DFT results

With PBEsol on HSE06 geometries, we obtain for Nb on Zr's site next to Sc on Zr's site in monoclinic ZrO2 in P21/c (charge -1, spin 1/2, about C1 symmetry, nucleus: Zr with 7 O at 2.06 to 2.27 Å, 3.32 Å from the atom with the most spin) (remark: not checked against measurements) a quadrupole coupling eQVzz/h of ⁹¹Zr of -21.8 MHz.